- zinc-blende magnesium selenide [F-43m]: G0W0 with spin-orbit coupling theoretical electronic band gap 4.47 eV; vs experimental value: band gap 4.05 eV (zinc blende, 300 K)
- orthorhombic calcium hafnate: DD-r2SCANH with spin-orbit coupling theoretical electronic band gap 7.21 eV
- orthorhombic Sr2PtZn3 [Fmmm]: DFT (r2SCAN) theoretical electronic band gap 0.00 eV
- tetragonal LiGeBO4 [I-4]: hybrid DFT (HSE06) theoretical electronic band gap 6.79 eV
- rhombohedral scandium oxide (Sc2O3) [R-3c]: hybrid DFT (HSE06) theoretical electronic band gap 6.03 eV; vs experimental value: Sc2O3 (Ia-3): band gap 6.0 eV (approximate)
- rhombohedral ScHf2NbCo8 [R3m]: DFT (r2SCAN) theoretical electronic band gap 0.00 eV
- NdGaTe2 [P21/m]: hybrid DFT (HSE06) (remark: 4f levels left out) theoretical electronic band gap 1.28 eV
- Cu2CdSiTeSe3 [Cm]: hybrid DFT (HSE06) theoretical electronic band gap 1.40 eV